Computed values

1. the reaction NH2NH* → NHNH* + H* on Ru(0001) precovered with 9.8 F per nm², 1.02 nm² cell: harmonic transition-state theory on rev-vdW-DF2 (remark: this method missed its lab check on clean surfaces' barriers) log10 k_fwd (s⁻¹) at 200 °C -5.2, log10 k_fwd (s⁻¹) at 300 °C -1.8, log10 k_fwd (s⁻¹) at 400 °C 0.6, common logarithm of the rate constant of the back reaction in s⁻¹ per site, at 300 °C and unit coverages 4.8